Within MACE-MPA-0 (machine-learned potential), Fe₄CoO₅ in I4/mmm is found to have a minimum optical phonon frequency ω_min at the Γ point (imaginary modes negative) of 95.89 cm⁻¹.